Mg6MnGa2, (10-10) surface slab, about 14 Å thick (on the ordered crystal's own axes) / HSE06 hybrid DFT (remark: not the ground state; doubtful) / workfunction 3.9 eV
Y4ScAu5 (P4/mmm), (110) surface, 4.9 Å film / r2SCAN meta-GGA / workfunction 3.4 eV
Mn3C2 (R-3c, No. 167), (0001) surface plane, 6.6 Å film / r2SCAN meta-GGA / workfunction 4.9 eV
TiSn2TaS8 (P2/m), sheet, 2 layers / optPBE-vdW (remark: doubtful: the cells may differ in a second way, such as a distortion that only some of them made, so their differences needn't come from the stated change) / workfunction 6.0 eV
MgAl2Se4, Ge substitutional on Al in a sheet, 1 in 8 / HISS (remark: doubtful) / workfunction 4.7 eV
Ti2RuNi2Al5 (P4/mmm, No. 123), (110) surface plane, 8.2 Å film / SOGGA / workfunction 4.4 eV
MnAuAg (I4mm, No. 107), (110) surface plane, 9.4 Å film / DFT (PBEsol) / workfunction 4.7 eV
HfNbAg (P4/nmm, No. 129), (100) surface plane, 8.5 Å film / r2SCAN meta-GGA / workfunction 3.6 eV
Cr2NiB2 (Immm, No. 71), (100) surface plane, 10.6 Å film / TM / workfunction 4.7 eV
rock-salt NpSe, (110) surface plane, 10.1 Å film / LDA+SOC / workfunction 3.1 eV
Pt4Ni (I4/m, No. 87), (110) surface plane, 4.3 Å film / r2SCAN meta-GGA / workfunction 5.4 eV
WRu6Al5 (Cmmm, No. 65), (010) surface plane, 12.7 Å film / MGGAC / workfunction 4.8 eV
ZrNbRuC (P-6m2, No. 187), (11-20) surface plane, 4.7 Å film / EV93 / workfunction 3.1 eV
FeNi6 (R-3, No. 148), (10-11) surface plane, 4.1 Å film / r2SCAN meta-GGA / workfunction 4.2 eV
In6P2As3Sb (P2/m, No. 10), (110) surface plane, 6.9 Å film / rMS-RPBEl / workfunction 4.4 eV
Ti3CuZn2 (P4/mmm, No. 123), (110) surface plane, 5.9 Å film / r2SCAN meta-GGA / workfunction 3.9 eV
Sc3Ru2Ga (P4/mmm, No. 123), (110) surface plane, 9.1 Å film / DFT (PBEsol) / workfunction 4.1 eV
In2Te (Cmcm), (100) surface, 4.3 Å film / DFT (PBEsol) (remark: doubtful) / workfunction 4.4 eV
Mg4NiAu2 (R-3m), (10-10) surface, 3.9 Å film / r²SCAN+rVV10 / workfunction 3.6 eV
Zr2Ta3Ge4 (P21/c, No. 14), (010) surface plane, 10.4 Å film / HSEsol / workfunction 3.7 eV
TiPd2, (001) surface slab, about 9 Å thick / vdW-DF3-opt2 / workfunction 5.0 eV
ScZrN2 (R-3m, No. 166), (10-10) surface plane, 9.2 Å film / HSE06 hybrid DFT / workfunction 4.0 eV
Co2Ni2Cu3 (R-3m, No. 166), (0001) surface plane, 14.3 Å film / r2SCAN meta-GGA / workfunction 4.7 eV
MgY2Au, (110) surface slab, about 8 Å thick, with Cu for the outermost Au / DFT (PBEsol) / workfunction 3.5 eV
RuRhCoAl (P3m1, No. 156), (11-20) surface plane, 5.4 Å film / r2SCAN meta-GGA / workfunction 4.3 eV
Hf2ZrCoCu2Al3 (Amm2), (010) surface, 22.3 Å film / DFT (PBEsol) / workfunction 3.6 eV
Nb4V2C3 (P31m, No. 157), (10-10) surface plane, 13.7 Å film / HSE06 hybrid DFT / workfunction 3.3 eV
Y2RhSn (P21/m), (100) surface, 11.6 Å film / r²SCAN+D3(BJ) / workfunction 3.9 eV
YbHg3 (P63/mmc, No. 194), (0001) surface plane, 9.9 Å film / r2SCAN meta-GGA / workfunction 3.9 eV
HfZrMo, (100) surface slab, about 8 Å thick / DFT (PBEsol) / workfunction 3.4 eV
Zr2ZnAl (Amm2, No. 38), (010) surface plane, 6.7 Å film / HSE06 hybrid DFT / workfunction 3.3 eV
CaMg4Au2 (P42/mnm, No. 136), (001) surface plane, 8.9 Å film / v2-sregTM / workfunction 3.6 eV